| compound | symmetry | method | Y 4d orbital occupancy per atom | Y 4d-band center vs. EF (occupied states) [eV] | Ni 3d orbital occupancy per atom | Ni 3d-band center vs. EF (occupied states) [eV] | Ir 5d orbital occupancy per atom | Ir 5d-band center vs. EF (occupied states) [eV] |
|---|---|---|---|---|---|---|---|---|
| IrNi₄Y₂As₃ | P4̄m2 | r2SCAN meta-GGA | 2.2 | -3.05 | 8.8 | -2.17 | 8.1 | -2.86 |